Calculated properties

When Cu₂ZnSiSSe₃ (#8) (Cm-ordered, unlike-pair fraction 50%) is calculated with HSE06, the energy relative to the Cm order with 67% unlike pairs is 0.485 meV/atom.